the reaction TaCl5* → TaCl4* + Cl* on Al-terminated Al3Ta(110) precovered with 5.0 C2H5 per nm², 1.4 nm² cell / r2SCAN+rVV10//rev-vdW-DF2 (remark: the same calculation in rev-vdW-DF2 missed its lab check on clean surfaces' barriers; the layer rearranges into a higher form than its reference, and a lower one may exist; no saddle was found on the path; it binds differently on the clean surface) / energy of the proposed path's top less that on the clean surface, both relative to the gas: 2.51 eV
the reaction SiH2I2* → SiH2I* + I* on Si-terminated C54-TiSi2(111) precovered with 10.3 Cl per nm², 1.36 nm² cell / RPBE//rev-vdW-DF2 (remark: the layer has a lower arrangement that the search missed; the barrier may be too high, as the path starts above the reactants' lowest state; the surface itself rearranges; counts from the reactant's rearranged layer; the top may be too high, as its layer is in a higher form than the reactant's; may include a further rebuilding of the surface; the clean surface was searched harder than the layer; no saddle was found on the path; it binds differently on the clean surface) / energy of the proposed path's top less that on the clean surface, both relative to the gas: 2.80 eV
O2(ads) → 2 O(ads) on the Ir(211) surface with a preadsorbed MeCp coverage of 1.6 nm⁻², periodic surface cell of 1.82 square nanometres / optB88-vdW//rev-vdW-DF2 (remark: the same calculation in rev-vdW-DF2 missed its lab check on clean surfaces' barriers; no saddle was found on the path; the clean surface's value is doubtful; the clean surface's cell may differ in width) / energy of the proposed path's top less that on the clean surface, both relative to the gas: -0.11 eV
splitting of surface-bound Si2H6 into surface-bound SiH3SiH2 and H on the Co/Si-terminated (100) face of CoSi already carrying 3.4 CO adsorbates per square nanometer, periodic surface cell of 1.17 square nanometres / r2SCAN+rVV10//rev-vdW-DF2 (remark: the same calculation in rev-vdW-DF2 missed its lab check on clean surfaces' barriers; no saddle was found on the path; the slab's lower magnetic state isn't used; the clean surface's value is doubtful; the top lies below the separated reactants or products) / energy of the proposed path's top less that on the clean surface, both relative to the gas: -0.24 eV
the reaction Al(C2H5)3* → Al(C2H5)2* + C2H5* on Al-terminated θ-CuAl2(001) precovered with 1.1 iPr-amd per nm², 1.83 nm² cell, iPr-amd: N,N'-diisopropylacetamidinate / optB88-vdW//rev-vdW-DF2 (remark: the same calculation in rev-vdW-DF2 missed its lab check on clean surfaces' barriers; no saddle was found on the path; the clean surface's cell may differ in width) / energy of the proposed path's top less that on the clean surface, both relative to the gas: -0.21 eV